Computed values

* Al2Co3Mo3 (space group #155), pressure: 4 GPa: HSE06 average volume per atom 12.8 Å^3/atom
* GaCo3Mg2 (space group #166), biaxially strained by +2% in the (0001) plane, cell otherwise fixed: r²SCAN+rVV10 net magnetization 0.71 μ_B/atom
* PtSnHfS6 (space group #156): PBEsol CBM effective mass 0.49 mₑ
* InY2N (space group #194): PET-OMat-S (machine-learned potential) polycrystalline shear modulus in the Voigt-Reuss-Hill approximation 51.00 GPa, Hill-averaged Young's modulus 126.5 GPa, single-crystal elastic constant C11 154.4 GPa, single-crystal elastic constant C12 43.52 GPa, single-crystal elastic constant C13 45.64 GPa, single-crystal elastic constant C33 151.9 GPa
* ScZr4TaSi4 (space group P4/m): PBEsol ρ(300 K) 51.4 μΩ·cm
* PbBi2S4 (space group R-3m): GAM CBM effective mass 0.27 mₑ
* Bi2NbTa (space group #25), -1% equibiaxial strain in (010): HSE06 average volume per atom 22.3 Å^3/atom
* Ti3IrGa5 (space group P-62m): r²SCAN density ρ 8.056 g cm⁻³, ⟨dNN⟩ 2.528 Å, a 6.484 Å, unit-cell parameter c 3.875 Å, mean Ti-site bond distance (CN = 15) 3.015 Å
* NaF2 (space group C2/m): HSE06 calculated minimum vertical band gap 2.293 eV
* Cu2GeSSe2 (space group Cmc21): HSE06 enthalpy of formation -0.36 eV atom⁻¹
* SiSSe (space group #46), pressure: 2 GPa: rVV10 (remark: without LO-TO splitting) highest Γ-point phonon frequency 556 cm⁻¹
* SnK2Cl2I4 (space group #12): r²SCAN+D3(BJ)-ATM lowest zone-centre optic mode frequency (negative when imaginary) -28.17 cm⁻¹
* Cu3Ag2Pt (space group #10): optB86b-vdW average volume per atom 14.1 Å^3/atom
* Ir3Cr (space group #221), uniaxially strained by +3% along [111]: optB86b-vdW net magnetization 0.31 μ_B/atom
* Cd2GeSn3Se6 (space group #12): PET-OMAD-S (machine-learned potential) average volume per atom 24.1 Å^3/atom
* LaPtSb (space group P3m1): PET-MAD-S 1.6 (machine-learned potential) (remark: doubtful) average volume per atom 25.5 Å^3/atom